Simulation summary

Task: estimate the DD-RSH-CAM result for Si on O's site in rhombohedral LaAlO3 (R-3c).
Answer: Si–O nearest-neighbour bond length for charge +6 1.59 angstrom, distance of the Si atom from the lattice site, charge +6 2.18 angstrom, Si–O nearest-neighbour bond length for charge +4 1.79 angstrom, distance of the Si atom from the lattice site, charge +4 0.80 angstrom, Si–O nearest-neighbour bond length for charge +2 1.72 angstrom and distance of the Si atom from the lattice site, charge +2 0.55 angstrom

Q: What does HSE06 hybrid DFT give for silicon incorporated on the titanium sublattice in tetragonal O3PbTi (remark: this charge state isn't settled)?
A: The Si–O nearest-neighbour bond length for charge +2 is 1.63 angstrom and the distance of the Si atom from the lattice site, charge +2 is 0.02 angstrom.